{"formula": "Si: silicon with 2 B and 1 N added, and 2 Si removed, in charge state −1, structure c25d99", "xc": "PBEsol", "E − E_start [eV]": 0.02}